First-principles data

a free-standing (110) film of 6 cation layers cut from tetragonal (P42/nmc) Hf0.5Zr0.5O2, indexed on a 3.6 × 3.6 × 5.2 Å cell, Hf and Zr in alternate planes, with 2 NH3 taken up on each face per 26 Å² cell / r2SCAN+rVV10 (remark: not checked against measurements; it may have no barrier to the lower form; only metastable) / modulus of the in-plane polar displacement u_IP (cations relative to anions, slab centre): 0.025 angstrom / magnitude of the out-of-plane cation–anion polar displacement at the film center: 0.000 angstrom
gas-phase dissociation ScHEt2 → ScHEt + C2H5 / B2GP-PLYP-D3(BJ)//ωB97X-D3(BJ) (remark: not checked against measurements) / bond dissociation energy at 0 K: 2.87 eV
amorphous SiO2, reaction Si-O + H2 → Si-H + H-O of one molecule with one Si-O bond, at one 1.63 Å bond picked as typical, with the attacked Si bonded to 4 O, and the leaving O to 2 Si at an angle of 142° to the bond / transition-state theory on r2SCAN+rVV10 (remark: not checked against measurements; a learned potential made the glass; no tunnelling or back reaction) / log10 of the frequency factor in s⁻¹ at 25 °C, zero-point term included: 9.2 / log10 of the first-order rate constant in s⁻¹ at 400 °C for a molecule adjacent to the bond: -11.7 / reaction rate per bond at 400 °C in equilibrium with a gas reservoir at 1 bar (log10 of the value in s⁻¹): -14.0 / log10 of the frequency factor in s⁻¹ at 400 °C, zero-point term included: 9.2 / log10 of the first-order rate constant in s⁻¹ at 900 °C for a molecule adjacent to the bond: -2.9 / reaction rate per bond at 900 °C in equilibrium with a gas reservoir at 1 bar (log10 of the value in s⁻¹): -5.2
adsorbed CH3NHCHCH2 on Rh(111) / detailed balance with unit sticking on r2SCAN+rVV10//rev-vdW-DF2 (remark: the same calculation in rev-vdW-DF2 missed its lab check on binding energies; the slab's lower magnetic state isn't used) / log10(k_des/s⁻¹) at 200 °C: -5.6 / log10(k_des/s⁻¹) at 300 °C: -1.5 / log10(k_des/s⁻¹) at 400 °C: 1.4